Relaxed structures from a DFT study of interstitial H near the interface of amorphous Al2O3 on SnO(001)

They can include metastable forms and reference structures, such as a clean host or a free molecule. Learned potentials proposed many of the starting structures, and made any amorphous part.

A periodic cell (Al50HO123Sn48, charge +1), relaxed in r2SCAN+rVV10:
222
Lattice="10.7281 0 0 0 10.7281 0 0 0 28.4067" pbc="T T T"
Sn 1.771 2.019 1.723
Sn 7.107 1.961 1.679
Sn 4.55 4.613 1.677
Sn 9.973 4.724 1.651
Sn 7.171 7.371 1.654
Sn 9.719 10.112 1.67
Sn 1.843 7.428 1.851
Sn 4.31 9.988 1.883
O 8.569 3.362 2.706
O 0.323 0.73 2.841
O 5.936 5.949 2.817
O 3.249 6.015 2.815
O 8.619 6.05 2.787
O 5.731 8.627 2.843
O 0.367 8.79 2.816
O 5.676 0.583 2.852
O 8.347 0.701 2.949
O 3.204 3.326 2.902
O 5.883 3.264 2.933
O 0.511 3.413 2.938
O 0.584 6.103 2.916
O 8.422 8.735 2.879
O 2.985 0.652 2.983
O 3.048 8.672 3.152
Sn 7.273 4.657 3.944
Sn 9.788 2.06 3.991
Sn 1.883 4.686 4.036
Sn 9.828 7.403 3.986
Sn 7.075 10.026 4.024
Sn 4.462 1.982 4.059
Sn 4.544 7.262 4.053
Sn 1.621 10.097 4.089
Sn 1.795 1.922 6.522
Sn 7.154 1.909 6.513
Sn 4.586 4.571 6.518
Sn 9.95 4.615 6.505
Sn 1.847 7.287 6.519
Sn 7.212 7.279 6.512
Sn 4.409 9.935 6.523
Sn 9.77 9.974 6.518
O 5.741 0.544 7.634
O 0.381 0.589 7.644
O 3.216 3.236 7.647
O 8.582 3.264 7.608
O 3.26 5.92 7.639
O 8.622 5.948 7.649
O 0.418 8.635 7.618
O 5.788 8.594 7.633
O 3.056 0.555 7.7
O 8.418 0.586 7.721
O 5.898 3.228 7.744
O 0.526 3.272 7.723
O 5.946 5.911 7.685
O 0.585 5.954 7.703
O 8.473 8.624 7.734
O 3.111 8.597 7.763
Sn 4.481 1.883 8.814
Sn 9.839 1.921 8.798
Sn 1.907 4.593 8.806
Sn 7.276 4.585 8.8
Sn 4.535 7.246 8.809
Sn 9.896 7.282 8.808
Sn 7.092 9.949 8.813
Sn 1.729 9.952 8.811
Sn 1.823 1.781 11.269
Sn 7.164 1.82 11.321
Sn 9.995 4.446 11.251
Sn 4.665 4.498 11.28
Sn 1.958 7.19 11.298
Sn 7.185 7.224 11.296
Sn 9.773 9.917 11.282
Sn 4.419 9.857 11.369
O 3.285 3.12 12.335
O 0.367 0.489 12.388
O 8.624 3.164 12.401
O 3.33 5.817 12.421
O 8.685 5.844 12.367
O 0.43 8.518 12.363
O 3.05 0.472 12.541
O 5.737 0.491 12.477
O 8.405 0.467 12.51
O 0.586 3.148 12.488
O 0.659 5.836 12.457
O 6.016 5.848 12.48
O 5.817 8.545 12.475
O 5.939 3.173 12.561
O 3.123 8.502 12.628
O 8.502 8.506 12.589
Sn 9.94 7.162 13.361
Sn 2.005 4.429 13.529
Sn 4.485 1.833 13.637
Sn 9.878 1.833 13.626
Sn 7.325 4.504 13.607
Sn 4.567 7.152 13.688
Sn 1.714 9.885 13.655
Sn 7.102 9.89 13.66
O 10.549 4.548 15.622
Al 10.454 6.507 15.868
O 1.564 6.246 16.072
O 3.123 8.793 16.434
Al 1.444 4.514 16.535
O 0.137 8.181 16.677
O 8.975 6.041 16.901
Al 1.912 7.713 16.956
O 2.749 3.564 17.15
Al 9.588 4.374 17.087
O 8.933 0.064 17.304
O 0.564 1.841 17.295
H 4.76 3.746 17.325
O 8.588 3.007 17.559
Al 9.9 9.293 17.627
Al 3.877 9.819 17.578
O 5.601 3.949 17.786
O 3.377 0.733 17.885
Al 9.708 1.561 17.864
Al 2.205 2.059 17.861
O 8.332 8.548 17.941
O 5.663 9.417 17.967
O 0.327 4.702 18.055
Al 7.361 10.203 18.156
Al 6.982 2.937 18.419
Al 8.387 6.852 18.35
O 4.399 6.622 18.53
O 6.688 1.226 18.67
O 1.762 7.1 18.662
O 6.766 6.645 18.85
Al 5.529 7.923 18.963
Al 5.699 5.229 19.128
O 3.086 9.324 19.104
O 10.725 9.45 19.204
Al 0.504 5.914 19.369
O 9.582 1.292 19.579
O 9.456 6.182 19.575
O 2.201 1.948 19.703
O 7.043 4.124 19.735
Al 3.21 6.164 19.73
Al 3.007 0.273 19.848
Al 1.603 8.573 19.941
O 7.685 10.128 19.947
O 1.886 5.008 20.204
Al 9.538 10.074 20.45
Al 6.425 0.763 20.463
O 4.552 5.155 20.497
O 4.567 0.586 20.647
O 5.682 8.378 20.698
Al 2.084 3.312 20.845
O 0.539 7.28 20.77
O 2.988 7.382 21.038
Al 9.971 2.044 21.075
O 1.889 10.005 21.085
O 8.927 8.469 21.291
O 6.242 2.319 21.357
Al 9.39 6.681 21.352
Al 7.218 9.003 21.54
O 0.559 3.064 21.619
Al 7.226 3.911 21.563
O 10.041 0.414 21.818
O 3.557 3.166 21.816
O 8.83 3.186 21.79
O 7.815 5.812 21.857
Al 4.455 7.924 21.932
Al 4.631 1.8 21.965
Al 1.444 6.441 22.103
O 6.853 10.688 22.093
Al 4.31 4.834 22.295
O 10.541 5.599 22.344
O 4.958 6.492 22.768
Al 2.085 9.493 22.754
Al 10.082 3.913 22.939
O 2.587 5.289 22.905
O 6.008 4.319 23.001
O 3.847 9.227 22.963
O 6.887 8.234 23.094
Al 6.709 6.339 23.155
O 1.467 7.862 23.235
Al 10.48 0.575 23.546
O 4.391 1.083 23.548
Al 7.372 0.597 23.625
O 1.349 10.633 23.835
O 10.441 2.296 23.926
O 7.271 2.265 24.102
O 8.934 10.656 24.118
O 9.081 4.41 24.338
Al 4.651 9.969 24.374
O 3.983 3.688 24.615
Al 2.622 4.826 24.646
Al 5.849 3.346 24.678
O 6.397 10.39 24.823
O 7.135 6.619 24.851
Al 6.916 8.431 24.914
Al 1.418 7.454 24.951
Al 3.715 1.825 25.086
O 1.034 4.295 25.182
O 5.117 8.393 25.25
Al 8.368 2.971 25.422
O 2.859 6.438 25.413
O 10.641 6.722 25.46
Al 0.458 2.538 25.574
O 3.583 10.62 25.635
O 2.075 1.845 25.685
Al 10.052 5.028 25.707
Al 1.668 0.007 25.826
O 1.404 8.922 25.817
O 5.273 2.038 25.88
O 6.965 4.014 25.897
Al 9.078 10.587 25.915
O 10.672 0.594 25.96
O 8.447 8.854 26.032
Al 4.295 7.203 26.303
Al 6.301 0.747 26.43
O 8.006 1.187 26.396
O 9.826 3.32 26.446
Al 7.043 5.697 26.358
Al 9.569 7.544 26.686
O 8.749 5.964 26.864
O 5.517 6.206 26.983
O 3.404 8.245 27.429
Al 3.866 9.999 27.418
Al 1.582 8.686 27.617
O 5.517 10.494 27.579
O 2.109 10.412 27.693
O 10.66 8.145 27.89

A periodic cell (Al50HO123Sn48, charge +1), relaxed in r2SCAN+rVV10:
222
Lattice="10.7281 0 0 0 10.7281 0 0 0 28.4067" pbc="T T T"
Sn 1.718 2.011 1.726
Sn 7.052 1.965 1.689
Sn 4.508 4.616 1.691
Sn 9.925 4.726 1.661
Sn 7.143 7.375 1.667
Sn 9.69 10.104 1.673
Sn 1.826 7.42 1.854
Sn 4.286 9.981 1.881
O 8.51 3.369 2.724
O 5.903 5.953 2.829
O 8.587 6.055 2.819
O 0.35 8.786 2.82
O 5.631 0.588 2.881
O 0.275 0.726 2.865
O 3.145 3.319 2.91
O 3.221 6.002 2.857
O 0.554 6.102 2.928
O 5.715 8.628 2.873
O 8.404 8.741 2.905
O 2.938 0.646 2.986
O 8.301 0.706 2.955
O 5.824 3.269 2.96
O 0.454 3.41 2.955
O 3.027 8.665 3.179
Sn 9.735 2.059 3.998
Sn 1.837 4.681 4.044
Sn 7.227 4.661 3.958
Sn 9.807 7.407 3.995
Sn 7.042 10.031 4.036
Sn 4.404 1.978 4.065
Sn 4.515 7.264 4.07
Sn 1.589 10.091 4.093
Sn 1.724 1.938 6.544
Sn 7.078 1.923 6.537
Sn 4.527 4.579 6.545
Sn 9.895 4.636 6.524
Sn 1.804 7.3 6.542
Sn 7.165 7.296 6.539
Sn 9.711 9.993 6.54
Sn 4.352 9.943 6.551
O 8.51 3.287 7.625
O 0.37 8.656 7.642
O 0.307 0.609 7.689
O 2.983 0.565 7.726
O 5.666 0.555 7.677
O 3.144 3.248 7.68
O 3.213 5.928 7.679
O 5.901 5.921 7.718
O 0.538 5.977 7.735
O 8.577 5.967 7.692
O 5.739 8.604 7.671
O 8.346 0.609 7.754
O 5.829 3.238 7.796
O 0.455 3.293 7.762
O 3.06 8.608 7.809
O 8.424 8.647 7.775
Sn 4.404 1.893 8.844
Sn 9.762 1.945 8.818
Sn 1.846 4.611 8.834
Sn 7.221 4.601 8.818
Sn 4.487 7.256 8.841
Sn 9.849 7.307 8.833
Sn 1.666 9.967 8.832
Sn 7.031 9.967 8.845
Sn 9.813 4.462 11.244
Sn 1.715 1.744 11.289
Sn 4.664 4.527 11.328
Sn 1.894 7.315 11.34
Sn 9.673 9.967 11.335
Sn 7.046 1.832 11.387
Sn 7.114 7.267 11.353
Sn 4.348 9.877 11.44
O 3.177 3.143 12.337
O 0.248 0.552 12.448
O 8.522 3.193 12.421
O 8.651 5.894 12.399
O 0.354 8.566 12.39
O 0.488 3.212 12.535
O 3.288 5.821 12.496
O 0.645 5.911 12.515
O 5.974 5.87 12.535
O 5.746 8.568 12.548
O 2.939 0.483 12.573
O 5.63 0.512 12.559
O 8.295 0.503 12.577
O 8.425 8.556 12.649
O 5.837 3.196 12.656
O 3.053 8.519 12.732
Sn 1.9 4.493 13.272
Sn 9.859 7.224 13.423
Sn 4.375 1.858 13.722
Sn 9.756 1.867 13.698
Sn 7.249 4.535 13.7
Sn 1.634 9.924 13.748
Sn 7.017 9.919 13.746
Sn 4.515 7.194 13.801
H 2.416 4.077 14.846
O 10.585 4.566 15.588
Al 10.475 6.53 15.894
O 1.597 6.254 16.017
O 3.145 8.81 16.354
Al 1.421 4.557 16.601
O 0.174 8.19 16.647
O 8.992 6.047 16.876
Al 1.963 7.716 16.939
Al 9.576 4.371 17.05
O 2.667 3.518 17.054
O 8.949 0.04 17.271
O 0.608 1.683 17.251
O 8.674 2.962 17.518
Al 3.916 9.798 17.542
O 5.859 4.034 17.622
Al 9.92 9.281 17.619
O 3.437 0.715 17.834
Al 9.748 1.524 17.845
Al 2.239 2.013 17.794
O 8.355 8.528 17.917
O 5.693 9.403 17.938
O 0.305 4.722 18.039
Al 7.38 10.21 18.146
Al 7.007 2.968 18.336
Al 8.392 6.836 18.347
O 4.382 6.701 18.442
O 1.758 7.094 18.621
O 6.751 1.226 18.655
O 6.785 6.629 18.864
Al 5.565 7.9 18.941
Al 5.781 5.127 18.984
O 3.069 9.323 19.042
O 0.018 9.428 19.189
Al 0.524 5.923 19.369
O 9.632 1.252 19.563
O 2.233 1.935 19.646
O 9.482 6.192 19.565
Al 3.271 6.155 19.664
Al 3.043 0.269 19.798
O 7.128 4.072 19.763
Al 1.621 8.57 19.91
O 7.72 10.111 19.931
O 1.927 5.004 20.151
Al 6.463 0.777 20.433
O 4.61 5.149 20.395
Al 9.568 10.074 20.431
O 4.596 0.578 20.614
O 5.71 8.394 20.669
Al 2.125 3.303 20.782
O 0.575 7.276 20.754
Al 10.011 2.033 21.047
O 3.022 7.364 20.994
O 1.93 9.996 21.058
Al 9.427 6.682 21.346
O 8.966 8.47 21.289
O 6.274 2.296 21.383
Al 7.273 3.886 21.542
Al 7.251 9.001 21.512
O 0.603 3.058 21.572
O 10.085 0.406 21.802
O 3.595 3.166 21.765
O 8.875 3.154 21.8
Al 4.654 1.789 21.936
O 7.878 5.806 21.866
Al 4.485 7.923 21.884
Al 1.502 6.434 22.067
O 6.887 10.681 22.072
Al 4.367 4.838 22.196
O 10.598 5.589 22.324
O 5.003 6.489 22.703
Al 2.12 9.489 22.724
Al 10.129 3.906 22.91
O 2.648 5.285 22.866
O 3.88 9.214 22.937
O 6.039 4.319 22.98
Al 6.745 6.335 23.124
O 6.919 8.234 23.073
O 1.512 7.854 23.209
Al 10.518 0.576 23.52
O 4.411 1.074 23.526
Al 7.405 0.604 23.593
O 1.383 10.621 23.818
O 10.507 2.296 23.904
O 7.311 2.263 24.1
O 8.968 10.672 24.102
O 9.129 4.403 24.321
Al 4.688 9.971 24.333
O 4.017 3.671 24.614
Al 2.674 4.822 24.603
Al 5.883 3.347 24.651
O 7.159 6.618 24.83
O 6.433 10.391 24.802
Al 1.464 7.447 24.92
Al 6.95 8.431 24.884
Al 3.751 1.829 25.064
O 1.086 4.299 25.164
O 5.151 8.399 25.241
Al 8.405 2.981 25.405
O 2.906 6.434 25.386
O 10.688 6.722 25.449
Al 0.504 2.543 25.551
O 3.615 10.606 25.605
O 2.114 1.836 25.674
Al 10.102 5.027 25.68
Al 1.699 0.004 25.787
O 1.438 8.915 25.794
O 5.31 2.028 25.861
O 6.997 4.017 25.882
Al 9.11 10.593 25.892
O 10.707 0.587 25.952
O 8.488 8.854 26.012
Al 7.079 5.701 26.335
Al 4.335 7.198 26.284
Al 6.332 0.735 26.409
O 8.037 1.177 26.405
O 9.871 3.321 26.43
Al 9.61 7.547 26.662
O 8.786 5.97 26.849
O 5.561 6.216 26.986
O 3.432 8.233 27.419
Al 3.897 9.988 27.358
Al 1.613 8.691 27.581
O 5.534 10.502 27.578
O 2.15 10.408 27.673
O 10.697 8.146 27.884

A periodic cell (Al50HO123Sn48, charge -1), relaxed in r2SCAN+rVV10:
222
Lattice="10.7281 0 0 0 10.7281 0 0 0 28.4067" pbc="T T T"
Sn 9.96 4.733 1.643
Sn 7.154 7.416 1.648
Sn 7.095 2.006 1.67
Sn 1.764 2.061 1.717
Sn 4.531 4.702 1.678
Sn 9.71 10.117 1.663
Sn 1.831 7.472 1.864
Sn 4.298 10.071 1.883
O 8.558 3.373 2.709
O 0.317 0.742 2.808
O 5.919 6.029 2.832
O 3.237 6.094 2.839
O 8.604 6.061 2.756
O 5.719 8.707 2.817
O 0.351 8.8 2.829
O 5.665 0.664 2.855
O 8.339 0.71 2.911
O 5.87 3.345 2.894
O 0.499 3.423 2.936
O 3.19 3.404 2.874
O 0.57 6.112 2.886
O 8.409 8.744 2.881
O 2.978 0.732 2.993
O 3.034 8.753 3.131
Sn 7.259 4.702 3.943
Sn 9.78 2.067 3.985
Sn 1.862 4.725 4.041
Sn 9.808 7.411 3.987
Sn 7.067 10.069 4.022
Sn 4.452 2.069 4.058
Sn 4.535 7.35 4.064
Sn 1.611 10.146 4.095
Sn 1.793 1.981 6.51
Sn 7.15 1.967 6.497
Sn 9.93 4.61 6.502
Sn 4.567 4.698 6.512
Sn 1.827 7.337 6.509
Sn 7.19 7.325 6.503
Sn 9.766 9.967 6.496
Sn 4.405 10.064 6.509
O 0.385 0.587 7.578
O 8.422 0.582 7.647
O 5.74 0.666 7.635
O 8.572 3.256 7.609
O 3.201 3.354 7.578
O 0.562 5.95 7.648
O 8.592 5.942 7.603
O 0.403 8.63 7.607
O 5.778 8.709 7.556
O 3.06 0.675 7.71
O 0.512 3.269 7.709
O 5.89 3.349 7.655
O 3.237 6.04 7.653
O 5.916 6.027 7.705
O 8.466 8.619 7.704
O 3.095 8.719 7.674
Sn 9.837 1.909 8.786
Sn 4.476 2.013 8.808
Sn 1.886 4.646 8.807
Sn 7.253 4.637 8.803
Sn 9.873 7.279 8.801
Sn 4.516 7.387 8.803
Sn 1.723 10.011 8.8
Sn 7.093 10.003 8.796
Sn 9.983 4.41 11.247
Sn 1.855 1.836 11.272
Sn 7.151 1.853 11.316
Sn 4.643 4.7 11.313
Sn 1.989 7.298 11.322
Sn 7.098 7.348 11.301
Sn 9.766 9.839 11.28
Sn 4.426 10.053 11.348
O 5.927 8.848 12.211
O 0.389 0.431 12.3
O 3.281 3.319 12.263
O 8.677 5.751 12.33
O 8.416 0.397 12.443
O 8.626 3.077 12.397
O 5.955 3.353 12.425
O 0.617 5.776 12.391
O 0.391 8.443 12.37
O 3.015 8.828 12.36
O 5.742 0.709 12.546
O 0.574 3.091 12.469
O 3.27 6 12.544
O 3.058 0.722 12.639
O 6.027 6.017 12.58
O 8.489 8.424 12.589
Sn 9.91 7.08 13.336
Sn 1.968 4.472 13.527
Sn 9.886 1.756 13.584
Sn 7.326 4.523 13.61
Sn 7.043 9.924 13.618
Sn 1.762 9.959 13.613
Sn 4.494 2.077 13.677
Sn 4.628 6.702 14.109
H 4.627 4.899 14.537
O 10.466 4.523 15.631
Al 10.382 6.486 15.863
O 1.496 6.227 16.069
Al 1.365 4.491 16.508
O 3.056 8.774 16.458
O 0.076 8.161 16.671
O 8.925 6.029 16.924
Al 1.847 7.691 16.953
O 2.582 3.472 17.085
Al 9.518 4.357 17.104
O 8.87 0.027 17.322
O 0.552 1.588 17.337
O 8.617 2.946 17.591
Al 9.853 9.27 17.633
Al 3.85 9.761 17.601
O 5.788 4.018 17.689
Al 2.174 1.983 17.834
O 3.375 0.679 17.924
Al 9.68 1.501 17.887
O 8.295 8.518 17.977
O 5.637 9.385 17.993
O 0.269 4.675 18.062
Al 7.316 10.192 18.183
Al 6.947 2.956 18.381
Al 8.346 6.822 18.383
O 4.36 6.659 18.503
O 6.687 1.214 18.709
O 1.712 7.082 18.663
O 6.748 6.616 18.937
Al 5.723 5.124 19.032
Al 5.521 7.883 18.986
O 3.059 9.288 19.137
O 10.694 9.412 19.211
Al 0.48 5.885 19.363
O 9.564 1.222 19.614
O 9.442 6.169 19.599
O 2.183 1.918 19.704
Al 3.214 6.137 19.698
Al 3.002 0.254 19.833
O 7.075 4.059 19.816
Al 1.56 8.556 19.935
O 7.66 10.095 19.975
O 1.871 4.994 20.21
O 4.551 5.125 20.449
Al 6.412 0.761 20.475
Al 9.521 10.068 20.45
O 4.548 0.562 20.672
O 5.663 8.375 20.719
Al 2.079 3.287 20.822
O 0.524 7.261 20.792
Al 9.966 2.013 21.083
O 2.974 7.327 21.05
O 1.861 9.977 21.101
O 8.925 8.457 21.318
O 6.227 2.278 21.437
Al 9.403 6.67 21.37
Al 7.211 8.986 21.54
O 0.556 3.039 21.617
Al 7.23 3.869 21.582
O 10.041 0.388 21.842
O 3.542 3.148 21.822
O 8.83 3.132 21.846
O 7.849 5.788 21.908
Al 4.435 7.901 21.922
Al 4.606 1.774 21.982
Al 1.466 6.409 22.086
O 6.843 10.662 22.115
Al 4.321 4.824 22.239
O 10.561 5.569 22.367
O 4.968 6.475 22.75
Al 2.072 9.461 22.757
Al 10.09 3.888 22.943
O 2.608 5.267 22.918
O 5.997 4.303 23.025
O 3.834 9.196 22.976
O 6.894 8.217 23.107
Al 6.713 6.325 23.155
O 1.47 7.827 23.245
Al 7.374 0.584 23.626
Al 10.486 0.556 23.552
O 4.371 1.056 23.573
O 10.475 2.274 23.948
O 1.345 10.594 23.861
O 7.274 2.242 24.137
O 8.937 10.654 24.141
O 9.097 4.376 24.361
Al 4.648 9.952 24.372
Al 2.637 4.8 24.648
Al 5.847 3.328 24.688
O 3.98 3.648 24.666
O 6.399 10.372 24.831
O 7.134 6.601 24.86
Al 6.917 8.414 24.912
Al 1.427 7.422 24.954
Al 3.718 1.802 25.114
O 1.054 4.272 25.219
O 5.119 8.375 25.257
Al 8.371 2.954 25.442
O 2.869 6.412 25.427
O 10.649 6.695 25.473
Al 0.469 2.513 25.596
O 2.079 1.81 25.717
Al 10.069 5 25.72
O 3.589 10.589 25.654
O 1.416 8.884 25.835
Al 1.67 10.7 25.838
O 5.28 2.009 25.904
O 6.965 3.995 25.915
Al 9.082 10.569 25.931
O 10.677 0.563 25.996
O 8.453 8.832 26.038
Al 4.303 7.185 26.31
Al 6.309 0.713 26.434
O 8.011 1.16 26.428
Al 7.048 5.68 26.362
O 9.834 3.294 26.47
Al 9.572 7.521 26.688
O 8.753 5.943 26.875
O 5.526 6.192 26.996
O 3.419 8.22 27.449
Al 3.873 9.975 27.429
Al 1.588 8.655 27.634
O 5.532 10.454 27.584
O 2.111 10.381 27.706
O 10.66 8.118 27.897

A periodic cell (Al50HO123Sn48, charge -1), relaxed in r2SCAN+rVV10:
222
Lattice="10.7281 0 0 0 10.7281 0 0 0 28.4067" pbc="T T T"
Sn 1.829 2.019 1.735
Sn 7.159 1.975 1.688
Sn 4.585 4.619 1.692
Sn 10.01 4.746 1.662
Sn 7.18 7.389 1.668
Sn 9.752 10.125 1.676
Sn 1.856 7.43 1.867
Sn 4.342 9.987 1.883
O 8.624 3.388 2.725
O 5.724 0.592 2.84
O 0.373 0.742 2.843
O 3.266 6.011 2.824
O 5.952 5.958 2.836
O 8.636 6.076 2.787
O 0.38 8.801 2.831
O 3.26 3.326 2.926
O 5.938 3.273 2.942
O 0.569 3.423 2.93
O 0.598 6.113 2.949
O 5.747 8.633 2.878
O 8.435 8.759 2.884
O 3.033 0.654 3.01
O 8.395 0.726 2.973
O 3.057 8.666 3.169
Sn 9.843 2.076 4.003
Sn 7.308 4.674 3.959
Sn 9.84 7.423 4.002
Sn 7.106 10.049 4.04
Sn 4.517 1.983 4.074
Sn 1.919 4.689 4.055
Sn 4.554 7.269 4.075
Sn 1.654 10.102 4.107
Sn 1.858 1.935 6.545
Sn 7.215 1.94 6.537
Sn 4.618 4.589 6.54
Sn 9.985 4.644 6.523
Sn 1.855 7.302 6.539
Sn 7.215 7.312 6.526
Sn 4.438 9.959 6.546
Sn 9.799 10.01 6.535
O 0.434 0.612 7.643
O 5.796 0.574 7.622
O 8.642 3.301 7.633
O 3.27 5.931 7.644
O 8.633 5.987 7.637
O 0.424 8.655 7.619
O 3.111 0.567 7.738
O 3.275 3.246 7.67
O 0.589 3.294 7.704
O 5.958 3.259 7.742
O 5.956 5.94 7.694
O 0.594 5.973 7.727
O 5.795 8.623 7.651
O 8.477 8.665 7.724
O 8.475 0.624 7.751
O 3.118 8.611 7.758
Sn 4.544 1.905 8.846
Sn 9.904 1.953 8.826
Sn 1.938 4.611 8.832
Sn 7.308 4.623 8.822
Sn 4.541 7.269 8.835
Sn 9.898 7.315 8.823
Sn 1.755 9.966 8.841
Sn 7.123 9.983 8.839
Sn 10.038 4.49 11.248
Sn 4.696 4.514 11.303
Sn 1.946 7.258 11.306
Sn 7.171 7.291 11.303
Sn 9.833 9.982 11.331
Sn 1.92 1.769 11.376
Sn 7.236 1.86 11.36
Sn 4.416 9.901 11.452
O 8.676 5.915 12.307
O 0.379 8.502 12.269
O 3.365 3.123 12.411
O 0.651 3.177 12.444
O 8.703 3.231 12.418
O 3.335 5.838 12.38
O 0.643 5.867 12.423
O 0.451 0.519 12.477
O 5.818 0.533 12.469
O 6.031 3.238 12.531
O 6.01 5.901 12.465
O 5.81 8.591 12.505
O 8.479 0.538 12.575
O 3.128 8.505 12.635
O 8.481 8.578 12.569
O 3.143 0.473 12.718
Sn 9.932 7.207 13.337
Sn 2.029 4.488 13.536
Sn 7.362 4.575 13.609
Sn 9.947 1.911 13.676
Sn 4.547 7.169 13.695
Sn 7.133 9.94 13.683
Sn 4.582 1.884 13.753
Sn 1.764 9.968 13.865
H 2.368 1.057 15.303
O 10.435 4.592 15.591
Al 10.368 6.546 15.87
O 1.474 6.272 16.06
O 3.055 8.803 16.409
Al 1.321 4.541 16.501
O 2.513 3.389 16.726
O 0.065 8.213 16.657
Al 2.185 1.7 16.877
O 8.912 6.073 16.911
Al 1.843 7.728 16.959
Al 9.494 4.395 17.08
O 0.481 1.465 17.163
O 8.81 0.05 17.302
O 8.607 2.973 17.553
Al 9.819 9.309 17.622
Al 3.826 9.789 17.592
O 5.787 4.048 17.66
O 3.335 0.722 17.837
Al 9.668 1.513 17.851
O 0.264 4.691 18.028
O 8.264 8.539 17.961
O 5.604 9.401 17.987
Al 7.282 10.218 18.18
Al 6.934 2.972 18.36
Al 8.326 6.85 18.382
O 4.317 6.695 18.492
O 1.681 7.102 18.649
O 6.656 1.236 18.689
O 6.723 6.63 18.916
Al 5.712 5.132 19.025
Al 5.498 7.896 18.979
O 2.96 9.356 19.088
O 10.643 9.427 19.197
Al 0.466 5.893 19.36
O 9.557 1.271 19.577
O 9.42 6.165 19.581
Al 3.195 6.149 19.703
Al 2.915 0.354 19.753
O 7.052 4.064 19.798
O 2.034 1.828 19.932
Al 1.512 8.582 19.932
O 7.635 10.127 19.966
O 1.855 4.994 20.185
O 4.548 5.155 20.438
Al 9.498 10.102 20.439
Al 6.362 0.78 20.459
O 4.508 0.572 20.613
O 5.637 8.39 20.709
Al 2.04 3.274 20.838
O 0.493 7.256 20.774
Al 9.99 2.061 21.046
O 2.948 7.337 21.041
O 1.776 9.922 21.118
O 8.898 8.478 21.301
O 6.175 2.293 21.426
Al 9.375 6.689 21.359
Al 7.184 9.005 21.531
Al 7.197 3.868 21.569
O 0.512 3.13 21.68
O 10.002 0.436 21.818
O 8.801 3.144 21.823
O 3.527 3.2 21.834
Al 4.534 1.779 21.934
O 7.817 5.809 21.887
Al 4.4 7.919 21.91
Al 1.427 6.429 22.089
O 6.8 10.675 22.105
Al 4.297 4.848 22.231
O 10.514 5.616 22.387
O 4.941 6.498 22.745
Al 2.025 9.467 22.76
Al 10.045 3.92 22.933
O 2.578 5.3 22.917
O 5.983 4.332 23.021
O 3.794 9.202 22.974
Al 6.687 6.334 23.144
O 6.875 8.233 23.101
O 1.43 7.835 23.256
Al 10.446 0.582 23.519
O 4.322 1.066 23.543
Al 7.347 0.601 23.608
O 1.293 10.608 23.866
O 10.399 2.283 23.976
O 7.248 2.258 24.124
O 8.91 10.663 24.131
Al 4.618 9.974 24.346
O 9.063 4.405 24.362
Al 2.604 4.815 24.636
Al 5.821 3.345 24.669
O 3.951 3.67 24.657
O 6.369 10.391 24.82
O 7.101 6.616 24.855
Al 6.891 8.428 24.903
Al 1.399 7.432 24.958
Al 3.682 1.826 25.081
O 1.024 4.285 25.218
O 5.093 8.399 25.263
Al 8.351 2.972 25.421
O 2.842 6.424 25.431
O 10.627 6.709 25.5
Al 0.432 2.526 25.6
O 3.551 10.597 25.632
O 2.047 1.823 25.702
Al 10.042 5.015 25.721
O 1.379 8.899 25.837
Al 1.63 10.719 25.819
O 5.245 2.02 25.875
O 6.936 4.006 25.908
Al 9.055 10.588 25.92
O 10.647 0.577 26.038
O 8.43 8.85 26.045
Al 4.279 7.194 26.301
Al 6.275 0.731 26.413
O 7.977 1.173 26.422
Al 7.019 5.692 26.354
O 9.801 3.318 26.476
Al 9.547 7.54 26.703
O 8.718 5.965 26.887
O 5.502 6.208 27.004
O 3.389 8.228 27.442
Al 3.846 9.982 27.379
Al 1.564 8.675 27.623
O 5.485 10.501 27.588
O 2.102 10.393 27.713
O 10.642 8.132 27.922
